First-principles data

| Compound | Case | Theory | Remark | Interfacial Zn–O contact density (Zn in the film, O in the electrode) [per nm²] | Shortest Zn(film)–O(electrode) distance [Å] | Mean contact distance d(Zn_film–O_electrode) [Å] | Interfacial O–Ir contact density (O in the film, Ir in the electrode) [per nm²] | Shortest O(film)–Ir(electrode) distance [Å] | Mean contact distance d(O_film–Ir_electrode) [Å] |
|---|---|---|---|---|---|---|---|---|---|
| shorted thin-film capacitor of wurtzite-structured ZnO(0001) with O-terminated IrO2(101) as top and bottom electrodes | 8 cation planes thick, rutile IrO2 strained to fit the film, abrupt single-domain model, at the interface that the polarization points away from | r2SCAN+rVV10 | not checked against measurements | 5.5 | 1.96 | 1.99 | 8.3 | 1.96 | 2.01 |